| formula | symmetry | method | result | measured |
|---|---|---|---|---|
| orthorhombic Be1 Br3 Rb1 | Cmc2₁ | DFT-r2SCAN | volumetric mass density 3.488 g/cm3; avg. NN distance rNN 2.440 Å; unit-cell edge length a 7.357 Å; cell length b 14.10 Å; cell parameter along the c axis 6.136 Å; mean nearest-neighbor distance dNN(Br) 2.174 Å | - |
| cubic aluminum arsenate (AlAsO₄) | Fd3̄m | DFT-HSE06 | volumetric mass density 4.410 g/cm3; avg. NN distance rNN 1.687 Å; unit-cell edge length a 7.935 Å; mean interatomic distance between arsenic and its 4 nearest neighbouring atoms 1.671 Å | AlAsO4 (trigonal, P3121): density 3.25 g/cm³ (298 K) |
| monoclinic Bi2 S2 Sb2 Se3 Te1 | Cm | r²SCAN+D3(BJ) | volumetric mass density 6.416 g/cm3; avg. NN distance rNN 2.765 Å; unit-cell edge length a 19.67 Å; cell length b 4.091 Å; cell parameter along the c axis 7.063 Å; conventional-cell β 96.81 deg | - |
| tetragonal Au3 Ga1 Sb2 | I4/mmm | DFT-r2SCAN | volumetric mass density 11.19 g/cm3; avg. NN distance rNN 2.740 Å; unit-cell edge length a 3.909 Å; cell parameter along the c axis 17.56 Å; mean distance between the gallium site and the 6 closest atoms 2.846 Å | - |
| tetragonal Ge2 Pt2 Y1 | I4/mmm | DFT-r2SCAN | volumetric mass density 11.21 g/cm3; avg. NN distance rNN 2.630 Å; unit-cell edge length a 4.332 Å; cell parameter along the c axis 9.857 Å; mean distance between the platinum site and the 4 closest atoms 2.499 Å | - |
| hexagonal Bi1 Co1 | P6₃/mmc | DFT-PBEsol | volumetric mass density 12.33 g/cm3; avg. NN distance rNN 2.636 Å; unit-cell edge length a 3.985 Å; cell parameter along the c axis 5.248 Å; mean distance between the bismuth site and the 6 closest atoms 2.648 Å | - |
| TaWCSe2 | P3m1 | r²SCAN+D3(BJ) | volumetric mass density 10.63 g/cm3; avg. NN distance rNN 2.356 Å; unit-cell edge length a 3.298 Å; cell parameter along the c axis 8.863 Å; mean distance between the tungsten site and the 3 closest atoms 2.183 Å | - |
| triclinic S1 Sb4 Se3 Te4 | P1 | DFT-PBEsol | volumetric mass density 6.066 g/cm3; avg. NN distance rNN 2.647 Å; unit-cell edge length a 7.285 Å; cell length b 7.588 Å; cell parameter along the c axis 7.819 Å; mean interatomic distance between selenium and its 3 nearest neighbouring atoms 2.794 Å | - |
| monoclinic silicon carbide (SiC) | C2/m | DFT-r2SCAN | volumetric mass density 3.076 g/cm3; avg. NN distance rNN 1.760 Å; unit-cell edge length a 10.14 Å; cell length b 3.095 Å; cell parameter along the c axis 5.589 Å; conventional-cell β 99.28 deg | SiC (mixed 4H and 6H, P63mc): density 3.21 g/cm³ (ceramic, sintered with 1.5 wt% C added, about 0.6 wt% O in powder) |
| Sc5YO9 | P3m1 | DFT-r2SCAN | volumetric mass density 4.438 g/cm3; avg. NN distance rNN 2.129 Å; unit-cell edge length a 3.421 Å; cell parameter along the c axis 16.90 Å; average distance from the Sc site to the atoms in its nearest-neighbour shell 2.198 Å | - |
| cubic S4 Sc1 Y3 | Pm3̄m | DFT-PBEsol | volumetric mass density 4.647 g/cm3; avg. NN distance rNN 2.698 Å; unit-cell edge length a 5.397 Å; mean interatomic distance between yttrium and its 6 nearest neighbouring atoms 2.698 Å; mean interatomic distance between scandium and its 6 nearest neighbouring atoms 2.698 Å | - |
| trigonal H6 Rb2 Sn1 | P3̄m1 | DFT-r2SCAN | volumetric mass density 3.404 g/cm3; avg. NN distance rNN 2.116 Å; unit-cell edge length a 5.905 Å; cell parameter along the c axis 4.778 Å; mean distance between the rubidium site and the 12 closest atoms 2.998 Å | - |